First-principles data

1. a-InGaZnO4 model prepared by cooling at 270 K/ps, H atom (of a hydroxyl; nearest O at 0.979 and 1.95 Å; its O has Zn at 2.01 Å (which has 5 O), In at 2.14 Å (5 O)) at an O vacancy holding two H (charge +2; as one H on metal and a hydroxyl; the missing O was bonded to 2 In and 1 Ga; nearest metals Ga at 1.8 Å, In at 2.4 Å, Zn at 2.9 Å, In at 3.0 Å and In at 3.7 Å): HSE06 on r²SCAN geometries (remark: such values missed their lab check, which had only other elements; a learned potential made the glass) nuclear quadrupole coupling constant C_Q of ²H 0.253 MHz, electric field gradient asymmetry parameter 0.05